{"compound": "KNiTe", "space_group": "P4/nmm", "method": "HSE06", "calculated band gap [eV]": 0.88}
{"compound": "Sr3Ca2Al6", "space_group": "P-6m2", "method": "r²SCAN", "crystal density [g/cm^3]": 2.78, "E_compound − E_competing phases [meV atom⁻¹]": 23, "E_coh [eV/atom]": 3.10, "electronic density of states at the Fermi level N(E_F) [per eV per atom]": 0.52}
{"compound": "NaSb(BF4)F3", "space_group": "P1", "method": "PBE", "formation enthalpy [eV/atom]": -2.67}
{"compound": "Na3CoH6", "space_group": "Fm-3m", "method": "r²SCAN", "Bader charge on H [e]": -0.50}
{"compound": "KMnTaCl7", "space_group": "P42/mmc", "method": "r²SCAN+rVV10", "maximum altermagnetic spin splitting [eV]": 0.11, "avg. altermagnetic splitting ΔE_avg [eV]": 0.041, "E(lowest non-altermagnetic order) − E(lowest altermagnetic order) [meV per magnetic atom]": 6.3}
{"compound": "gudmundite (FeSbS)", "method": "r²SCAN", "shear modulus G [GPa]": 105, "modulus of elasticity [GPa]": 247}
{"compound": "Sr2ZrO4", "space_group": "Cmce", "method": "r²SCAN", "crystal density [g/cm^3]": 5.08, "E_compound − E_competing phases [meV atom⁻¹]": 18, "E_coh [eV/atom]": 6.35}
{"compound": "Li3ScP2", "space_group": "P-3m1", "method": "r²SCAN", "crystal density [g/cm^3]": 2.42, "E_compound − E_competing phases [meV atom⁻¹]": 29, "E_coh [eV/atom]": 3.66}